First-principles data

compound; space group; case; theory; remark; formation enthalpy [eV/atom]
CdZnTe2; P-4m2; -; PET-MAD-S 1.6+D3(BJ) (machine-learned potential); -; -0.55
V2SrC2; P4mm; moments aligned ferromagnetically; GGA-PBEsol; doubtful: it includes the strain energy of another functional's geometry; -0.11
VZrSi2; Pmmm; -; GGA-PBEsol; -; -0.41
Al6WTi; P4/mmm; -; DFT-LDA; -; -0.30
Re2Se3Te; P3m1; -; PBE+D3(BJ); -; -0.01
Sn4CGe3; Amm2; -; MACE-MPA-0 (machine-learned potential); -; 0.29
Ta4ZrC5; R-3m; -; GGA-PBEsol; -; -0.75
PbSi5C6; P3m1; -; GGA-PBE; -; 0.17